DFT results

amorphous Se-Ge-Te (34 at.% Ge and 23 at.% Te, balance Se) was studied in r2SCAN+rVV10 (remark: a learned potential made the glass; this method failed its lab check; its conductivities tend to be low), where its Allen-Feldman thermal conductivity at 300 K equals 0.139 W/(m K) and its thermal diffusivity at 300 K equals 0.110 mm²/s. Within r2SCAN+rVV10, amorphous Ta-Nb-Hf-Ge-O (cation ratio Ta:Nb:Hf:Ge = 39:31:18:12) (remark: a learned potential made the glass; this method failed its lab check; its conductivities tend to be low) is found to have a Allen-Feldman thermal conductivity at 300 K of 0.649 W/(m K) and a thermal diffusivity at 300 K of 0.301 mm²/s. amorphous (Zr0.62Ti0.38)O2 was studied in r2SCAN+rVV10 (remark: a learned potential made the glass; this method failed its lab check; its conductivities tend to be low), where its Allen-Feldman thermal conductivity at 300 K equals 1.08 W/(m K) and its thermal diffusivity at 300 K equals 0.415 mm²/s. amorphous Hf20.5Sc18.9O43N17.6 was studied in r2SCAN+rVV10 (remark: a learned potential made the glass; this method failed its lab check; its conductivities tend to be low), where its Allen-Feldman thermal conductivity at 300 K equals 0.851 W/(m K) and its thermal diffusivity at 300 K equals 0.342 mm²/s. amorphous Hf22.7Al18.6O29.3N29.3 was studied in r2SCAN+rVV10 (remark: a learned potential made the glass; this method failed its lab check; its conductivities tend to be low), where its Allen-Feldman thermal conductivity at 300 K equals 0.790 W/(m K) and its thermal diffusivity at 300 K equals 0.327 mm²/s. Within r2SCAN+rVV10, amorphous In61Zn28Sn11 oxide (remark: a learned potential made the glass; this method failed its lab check; its conductivities tend to be low) is found to have a Allen-Feldman thermal conductivity at 300 K of 0.797 W/(m K) and a thermal diffusivity at 300 K of 0.312 mm²/s. Within r2SCAN+rVV10, amorphous As-Se-In (35 at.% Se and 17 at.% In, balance As) (remark: a learned potential made the glass; this method failed its lab check; its conductivities tend to be low) is found to have a Allen-Feldman thermal conductivity at 300 K of 0.170 W/(m K) and a thermal diffusivity at 300 K of 0.117 mm²/s. Within r2SCAN+rVV10, amorphous As50Se34Te16 (remark: a learned potential made the glass; this method failed its lab check; its conductivities tend to be low) is found to have a Allen-Feldman thermal conductivity at 300 K of 0.142 W/(m K) and a thermal diffusivity at 300 K of 0.106 mm²/s. amorphous S-As-Te (19 at.% As and 8 at.% Te, balance S) was studied in r2SCAN+rVV10 (remark: a learned potential made the glass; this method failed its lab check; its conductivities tend to be low), where its Allen-Feldman thermal conductivity at 300 K equals 0.157 W/(m K) and its thermal diffusivity at 300 K equals 0.116 mm²/s. Within r2SCAN+rVV10, amorphous (Ti0.22Te0.78)O2 (remark: a learned potential made the glass; this method failed its lab check; its conductivities tend to be low) is found to have a Allen-Feldman thermal conductivity at 300 K of 0.604 W/(m K) and a thermal diffusivity at 300 K of 0.281 mm²/s. amorphous Si37.3La2.8O22.2N37.7 was studied in r2SCAN+rVV10 (remark: a learned potential made the glass; this method failed its lab check; its conductivities tend to be low), where its Allen-Feldman thermal conductivity at 300 K equals 1.09 W/(m K) and its thermal diffusivity at 300 K equals 0.550 mm²/s. Within r2SCAN+rVV10, amorphous (Hf0.59Si0.41)O2 (remark: a learned potential made the glass; this method failed its lab check; its conductivities tend to be low) is found to have a Allen-Feldman thermal conductivity at 300 K of 0.628 W/(m K) and a thermal diffusivity at 300 K of 0.288 mm²/s. Within r2SCAN+rVV10, amorphous Si-B-Li-O (cation ratio Si:B:Li = 54:40:6) (remark: a learned potential made the glass; this method failed its lab check; its conductivities tend to be low) is found to have a Allen-Feldman thermal conductivity at 300 K of 0.811 W/(m K) and a thermal diffusivity at 300 K of 0.466 mm²/s. amorphous Ge17Ag10Se45S28 was studied in r2SCAN+rVV10 (remark: a learned potential made the glass; this method failed its lab check; its conductivities tend to be low), where its Allen-Feldman thermal conductivity at 300 K equals 0.156 W/(m K) and its thermal diffusivity at 300 K equals 0.108 mm²/s. Within r2SCAN+rVV10, amorphous SiC3N0.762 (2.196 g/cm3) (remark: a learned potential made the glass; this method failed its lab check; its conductivities tend to be low) is found to have a Allen-Feldman thermal conductivity at 300 K of 1.17 W/(m K) and a thermal diffusivity at 300 K of 0.685 mm²/s. amorphous Si23.5Y15Al2O33.3N26.2 was studied in r2SCAN+rVV10 (remark: a learned potential made the glass; this method failed its lab check; its conductivities tend to be low), where its Allen-Feldman thermal conductivity at 300 K equals 0.854 W/(m K) and its thermal diffusivity at 300 K equals 0.399 mm²/s. Within r2SCAN+rVV10, amorphous Zr-Bi-Nb-O (cation ratio Zr:Bi:Nb = 50:39:11) (remark: a learned potential made the glass; this method failed its lab check; its conductivities tend to be low) is found to have a Allen-Feldman thermal conductivity at 300 K of 0.718 W/(m K) and a thermal diffusivity at 300 K of 0.316 mm²/s. amorphous Al78Ti22 oxide was studied in r2SCAN+rVV10 (remark: a learned potential made the glass; this method failed its lab check; its conductivities tend to be low), where its Allen-Feldman thermal conductivity at 300 K equals 1.42 W/(m K) and its thermal diffusivity at 300 K equals 0.565 mm²/s. Within r2SCAN+rVV10, amorphous ITZO (Zn:Sn:In = 43:37:20) (remark: a learned potential made the glass; this method failed its lab check; its conductivities tend to be low) is found to have a Allen-Feldman thermal conductivity at 300 K of 0.805 W/(m K) and a thermal diffusivity at 300 K of 0.309 mm²/s. Within r2SCAN+rVV10, glassy 88SiO₂-12TiO₂ (mol%) (remark: a learned potential made the glass; the cells have voids; this method failed its lab check; its conductivities tend to be low) is found to have a Allen-Feldman thermal conductivity at 300 K of 0.902 W/(m K) and a thermal diffusivity at 300 K of 0.525 mm²/s. amorphous Sb21S65Te14 was studied in r2SCAN+rVV10 (remark: a learned potential made the glass; this method failed its lab check; its conductivities tend to be low), where its Allen-Feldman thermal conductivity at 300 K equals 0.171 W/(m K) and its thermal diffusivity at 300 K equals 0.125 mm²/s. Within r2SCAN+rVV10, amorphous Te-Ge-Se-As (26 at.% Ge, 25 at.% Se and 5 at.% As, balance Te) (remark: a learned potential made the glass; this method failed its lab check; its conductivities tend to be low) is found to have a Allen-Feldman thermal conductivity at 300 K of 0.128 W/(m K) and a thermal diffusivity at 300 K of 0.106 mm²/s. amorphous Si-K-Na-O (cation ratio Si:K:Na = 61:30:9) was studied in r2SCAN+rVV10 (remark: a learned potential made the glass; this method failed its lab check; its conductivities tend to be low), where its Allen-Feldman thermal conductivity at 300 K equals 0.588 W/(m K) and its thermal diffusivity at 300 K equals 0.344 mm²/s. amorphous Al76Y12Zr12 oxide was studied in r2SCAN+rVV10 (remark: a learned potential made the glass; this method failed its lab check; its conductivities tend to be low), where its Allen-Feldman thermal conductivity at 300 K equals 1.19 W/(m K) and its thermal diffusivity at 300 K equals 0.494 mm²/s. Within r2SCAN+rVV10, amorphous Hf28.2Al12.1O29.8N29.8 (remark: a learned potential made the glass; this method failed its lab check; its conductivities tend to be low) is found to have a Allen-Feldman thermal conductivity at 300 K of 0.772 W/(m K) and a thermal diffusivity at 300 K of 0.317 mm²/s. Within r2SCAN+rVV10, amorphous Se-As-Pb-Ge (25.7 at.% As, 11.4 at.% Pb and 4.3 at.% Ge, balance Se) (remark: a learned potential made the glass; this method failed its lab check; its conductivities tend to be low) is found to have a Allen-Feldman thermal conductivity at 300 K of 0.152 W/(m K) and a thermal diffusivity at 300 K of 0.110 mm²/s. Within r2SCAN+rVV10, amorphous (Al0.8Y0.2)2O3 (remark: a learned potential made the glass; this method failed its lab check; its conductivities tend to be low) is found to have a Allen-Feldman thermal conductivity at 300 K of 1.21 W/(m K) and a thermal diffusivity at 300 K of 0.508 mm²/s. amorphous Si64N18C10H8 at 2.535 g/cm³ was studied in r2SCAN+rVV10 (remark: a learned potential made the glass; this method failed its lab check; its conductivities tend to be low), where its Allen-Feldman thermal conductivity at 300 K equals 0.813 W/(m K) and its thermal diffusivity at 300 K equals 0.431 mm²/s. Within r2SCAN+rVV10, amorphous Al65Ti19La16 oxide (remark: a learned potential made the glass; this method failed its lab check; its conductivities tend to be low) is found to have a Allen-Feldman thermal conductivity at 300 K of 1.09 W/(m K) and a thermal diffusivity at 300 K of 0.457 mm²/s. Within r2SCAN+rVV10, amorphous (Sn0.71Hf0.29)O2 (remark: a learned potential made the glass; this method failed its lab check; its conductivities tend to be low) is found to have a Allen-Feldman thermal conductivity at 300 K of 0.810 W/(m K) and a thermal diffusivity at 300 K of 0.329 mm²/s. Within r2SCAN+rVV10, amorphous (Hf0.66Si0.34)O2 (remark: a learned potential made the glass; this method failed its lab check; its conductivities tend to be low) is found to have a Allen-Feldman thermal conductivity at 300 K of 0.655 W/(m K) and a thermal diffusivity at 300 K of 0.291 mm²/s. Within r2SCAN+rVV10, amorphous Al-Si-Hf-Mg-O (cation ratio Al:Si:Hf:Mg = 33:31:24:12) (remark: a learned potential made the glass; this method failed its lab check; its conductivities tend to be low) is found to have a Allen-Feldman thermal conductivity at 300 K of 0.852 W/(m K) and a thermal diffusivity at 300 K of 0.374 mm²/s.